First-principles data

When V_O+N near the a-Al2O3/ZnO(11-20) interface (within ZnO, 0.5 Å from interface no. 1) is calculated with HSE (remark: one site in one model; the defect moves or rebonds away from this site; includes a wider rearrangement of the stack; an unsure charge correction; its depth differs with its charge; this method missed its lab check), the Et − Ev (+5/+3), ZnO is 0.67 eV.